Simulation summary

HSE06-D3(BJ)//r2SCAN+rVV10 gives the etch step *Ti + *OH + HF(g) + NH3(g) → *Ti-F + H2O(g) + NH3(g) (HF turning OH into H2O, with NH3 as the proton's relay, with its F going to Ti) on hydroxylated tetragonal SrTiO3(001), SrO-ended, with 3.3 OH that bridge two Sr and 3.3 lattice OH per nm² (1.21 nm² cell) (remark: not checked against measurements; the surface is metastable, as it has a lower form) a coadsorption energy of the two molecules before reaction (negative = bound) of -1.45 eV, a reaction energy ΔE = E(separated products) − E(separated reactants) of 0.27 eV, an energy of the separated products relative to the separated reactants, at the most favourable site found of -0.22 eV and an E(adsorbed products) − E(separated reactants) of -1.17 eV.
HISS predicts that a C dangling bond (backed by three Si) with Al in place of the C near the interface of SiO2 on the polar faces of 4H-SiC (0.9 Å into the 4H-SiC from interface 2, the C face, (000-1), of 4H-SiC against SiO2) (remark: one site in one model; one charge is only metastable; its depth differs with its charge; the same calculation in HSE06 missed its lab check) has an ε(-1/-2) − E_VBM, 4H-SiC of 4.03 eV.